DFT results

HISS gives an O vacancy with added H near the interface of amorphous SiO2 on amorphous InGaZnO4 (0.3 Å into the amorphous SiO2 from interface 1) (remark: one site in one model; a nearby site is lower; a lower state of another sort isn't counted; the passivant doesn't stay bonded at the defect; its depth differs with its charge; not checked against measurements) a hydrogen binding energy (positive when bound, relative to the free atom) for EF at the top of the valence band of amorphous InGaZnO4 of 5.52 eV and a binding energy with respect to atomic H (positive = exothermic binding) at EF = EV + Eg/2 of amorphous InGaZnO4 of 3.75 eV.
r²SCAN gives Sn substituting for Ga, with H added, near the a-Al2O3/a-InGa3Zn2O8 interface (0.7 Å into the a-InGa3Zn2O8 from interface 1) (remark: one site in one model; not checked against measurements) a dissociation energy for release of a free H atom, defect charge q = +1 in both initial and final states of 2.38 eV, a dissociation energy for release of a free H atom, defect charge q = 0 in both initial and final states of 3.58 eV and an Eb(H) at EF = EC of a-InGa3Zn2O8 (vs. free H atom, Eb > 0 means bound) of 2.96 eV.
r²SCAN predicts that Ge substituting for Ga, with H added, near the a-HfO2/a-InGa3Zn2O8 interface (3.3 Å into the a-InGa3Zn2O8 from interface 1) (remark: one site in one model; includes a wider rearrangement of the stack; not checked against measurements) has a hydrogen binding energy (positive when bound, relative to the free atom) for EF at the top of the valence band of amorphous InGa3Zn2O8 of 4.75 eV, a binding energy with respect to atomic H (positive = exothermic binding) at EF = EV + Eg/2 of amorphous InGa3Zn2O8 of 3.90 eV and an Eb(H) at EF = EC of a-InGa3Zn2O8 (vs. free H atom, Eb > 0 means bound) of 3.04 eV.
HSE06 predicts that an N dangling bond (backed by two Si) with added H near the interface of SiO2 on Si3N4 (3.7 Å into the amorphous Si3N4 from interface 2) (remark: one site in one model; the defect moves or rebonds away from this site; a lower structure may be missing; not checked against measurements) has a hydrogen binding energy (positive when bound, relative to the free atom) for EF at the top of the valence band of amorphous Si3N4 of 3.74 eV.
HSE06 gives N substituting for O, with H added, near the a-Al2O3/a-InGaZnO4 interface (2.5 Å into the a-InGaZnO4 from interface 1) (remark: one site in one model; a nearby site is lower; a lower state of another sort isn't counted; includes a wider rearrangement of the stack; the passivant doesn't stay bonded at the defect; its depth differs with its charge; not checked against measurements) a dissociation energy for release of a free H atom, defect charge q = +2 in both initial and final states of 3.53 eV.
HSE06 predicts that Mg substituting for Zn, with H added, near the a-Al2O3/a-InGaZn4O7 interface (2.4 Å into the a-InGaZn4O7 from interface 1) (remark: one site in one model; not checked against measurements) has a hydrogen binding energy (positive when bound, relative to the free atom) for EF at the top of the valence band of amorphous InGaZn4O7 of 5.17 eV, a binding energy with respect to atomic H (positive = exothermic binding) at EF = EV + Eg/2 of amorphous InGaZn4O7 of 3.94 eV and an Eb(H) at EF = EC of a-InGaZn4O7 (vs. free H atom, Eb > 0 means bound) of 2.70 eV.
HISS gives H added to a threefold-coordinated C atom (bonded to three Si) near the interface of SiO2 with the polar surfaces of 4H-SiC (1.0 Å from the SiO2/4H-SiC(000-1) C-face interface (interface 2), on the 4H-SiC side) (remark: one site in one model; a lower structure may be missing; the same calculation in HSE06 missed its lab check) a dissociation energy for release of a free H atom, defect charge q = 0 in both initial and final states of 4.47 eV, a binding energy relative to an isolated H atom (positive if bound) with the Fermi level at the 4H-SiC valence band maximum of 4.47 eV, a hydrogen binding energy referenced to the isolated atom (Fermi energy at the center of the 4H-SiC bandgap, positive if favorable) of 4.47 eV and a binding energy relative to an isolated H atom with the Fermi level at the conduction band minimum of 4H-SiC (positive = bound) of 2.99 eV.
HSE06 predicts that an amorphous Al2O3/bixbyite In2O3(001) heterostructure containing a near-interface Al_In center with extra H (in bixbyite In2O3, 6.6 Å from interface 1) (remark: one site in one model; not checked against measurements) has a dissociation energy for release of a free H atom, defect charge q = +1 in both initial and final states of 4.66 eV, a H binding energy relative to the gas-phase atom (positive when bound, EF midway between the VBM and CBM of bixbyite In2O3) of 3.98 eV and a binding energy relative to an isolated H atom with the Fermi level at the conduction band minimum of bixbyite In2O3 (positive = bound) of 2.68 eV.
r²SCAN gives a Ge dangling bond (backed by two Si and one Ge) with added H near the interface of SiO2 on relaxed Si0.75Ge0.25(001) (within Si0.75Ge0.25, 0.9 Å from interface no. 1) (remark: one site in one model; a lower structure may be missing; the same calculation in HSE06 missed its lab check) a dissociation energy for release of a free H atom, defect charge q = 0 in both initial and final states of 3.30 eV, an Eb vs. free H atom (EF = EV of Si0.75Ge0.25, positive when bound) of 3.30 eV, an energy cost of removing the bound H as a free atom with EF at mid-gap of Si0.75Ge0.25 of 3.23 eV and an energy cost of removing the bound H as a free atom with EF at the conduction band edge of Si0.75Ge0.25 of 2.89 eV.
r²SCAN gives Hf substituting for Ga, with H added, near the a-HfO2/a-InGaZnO4 interface (2.9 Å into the a-InGaZnO4 from interface 1) (remark: one site in one model; not checked against measurements) a hydrogen binding energy (positive when bound, relative to the free atom) for EF at the top of the valence band of amorphous InGaZnO4 of 4.43 eV, a binding energy with respect to atomic H (positive = exothermic binding) at EF = EV + Eg/2 of amorphous InGaZnO4 of 3.67 eV and an Eb(H) at EF = EC of a-InGaZnO4 (vs. free H atom, Eb > 0 means bound) of 2.92 eV.
HSE06 predicts that Ge substituting for In, with H added, near the a-Al2O3/a-In3GaZn2O8 interface (2.3 Å into the a-In3GaZn2O8 from interface 1) (remark: one site in one model; not checked against measurements) has a hydrogen binding energy (positive when bound, relative to the free atom) for EF at the top of the valence band of amorphous In3GaZn2O8 of 5.75 eV, a binding energy with respect to atomic H (positive = exothermic binding) at EF = EV + Eg/2 of amorphous In3GaZn2O8 of 4.62 eV and an Eb(H) at EF = EC of a-In3GaZn2O8 (vs. free H atom, Eb > 0 means bound) of 3.49 eV.
HSE06 gives Mg substituting for In, with H added, near the a-HfO2/a-In2O3 interface (3.0 Å into the a-In2O3 from interface 1) (remark: one site in one model; not checked against measurements) a dissociation energy for release of a free H atom, defect charge q = 0 in both initial and final states of 5.35 eV and an Eb(H) at EF = EC of a-In2O3 (vs. free H atom, Eb > 0 means bound) of 4.14 eV.
r²SCAN predicts that a normal near-interface Si-Si bond with H introduced at the site in model 2 of the SiO2/Si(001) stack (d_int = 1.9 Å (in Si, from interface #1)) (remark: one site in one model; not checked against measurements) has a dissociation energy for release of a free H atom, defect charge q = +1 in both initial and final states of 3.56 eV, a hydrogen binding energy referenced to the free atom for a Fermi level at the silicon valence band edge (positive when bound) of 2.00 eV, an energy gained on binding a free hydrogen atom when the Fermi level lies at silicon mid-gap of 1.62 eV and an Eb vs. free H atom (EF = EC of Si, positive if bound) of 1.70 eV.
r²SCAN gives N on O's site with added H near the interface of amorphous HfO2 on amorphous InGaZn4O7 (6.7 Å into the amorphous InGaZn4O7 from interface 1) (remark: one site in one model; includes a wider rearrangement of the stack; not checked against measurements) a binding energy with respect to atomic H (positive = exothermic binding) at EF = EV + Eg/2 of amorphous InGaZn4O7 of 4.19 eV.